O diffusion along the Σ3 (110) twist grain boundary in bcc Mo by PBEsol (remark: the same calculation in r2SCAN missed its lab check) → relative stability of substitutional O (energy above the lowest-energy O state there) 1.23 eV, energy penalty for interstitial occupancy by O relative to its most stable state there 0.00 eV
oxygen diffusing along a symmetric Σ3 (111)[1-10] tilt boundary in FCC aluminum by r2SCAN (remark: this method missed its lab check) → relative stability of substitutional O (energy above the lowest-energy O state there) 0.65 eV, energy penalty for interstitial occupancy by O relative to its most stable state there 0.00 eV